transition-state theory on ωB97M-V//r2SCAN+rVV10 gives the reaction [C4H9S]* + InMe3 → Me* + [C4H9S]InMe2 (InMe3 = trimethylindium) at a full inhibitor layer of butanethiol (bound by BuSH + OH* → C4H9S* + H2O; 3.3 per nm²) on amorphous HfO2 with 6.7 OH/nm² (1.19 nm² surface unit cell, gas-phase pressure of 10 Pa) (remark: not checked against measurements; from a constrained structure, not a true saddle; one patch of a glass that a learned potential made; the products lie above the transition state; the separated products may be too high; with estimated vibrations) a common logarithm of the net per-site reaction rate in s⁻¹ at 150 °C, competition from other reactions ignored of -2.5, a common logarithm of the net per-site reaction rate in s⁻¹ at 250 °C, competition from other reactions ignored of -1.0 and a common logarithm of the net per-site reaction rate in s⁻¹ at 350 °C, competition from other reactions ignored of -0.5.